DFT results

When Zn4Ta3 (I4/mmm) is calculated with r²SCAN, the mean interband ε2 from 800 to 2500 nm is 32.
When Pd2Ge (Pnma) is calculated with r²SCAN, the mean interband ε2 from 800 to 2500 nm is 26.
We ran r²SCAN on Pd4BaP2 (Cmmm) and found that its mean interband ε2 from 800 to 2500 nm is 25.
When ZnRhNb (P-62m) is calculated with r²SCAN, the mean interband ε2 from 800 to 2500 nm is 38.
We ran r²SCAN on Sc5Ru6Sb (Immm) and found that its mean interband ε2 from 800 to 2500 nm is 39.
When Co3Zr7 (P6_3mc) is calculated with r²SCAN, the mean interband ε2 from 800 to 2500 nm is 58.
When Ca2MgZn4In3 (P-4m2) is calculated with r²SCAN, the mean interband ε2 from 800 to 2500 nm is 22.
When ZnIr4La2Ge3 (P-4m2) is calculated with r²SCAN, the mean interband ε2 from 800 to 2500 nm is 27.
When GaZr4Ge3 (Pm) is calculated with r²SCAN, the mean interband ε2 from 800 to 2500 nm is 29.
When AlZn2La6 (Immm) is calculated with r²SCAN, the mean interband ε2 from 800 to 2500 nm is 53.
When PdCeNaSe3 (P2_1/m) is calculated with r2SCAN+rVV10, the mean interband ε2 from 800 to 2500 nm is 6.9.
When Bi4CdBa2Li3 (P-4m2) is calculated with r2SCAN+rVV10, the mean interband ε2 from 800 to 2500 nm is 2.3.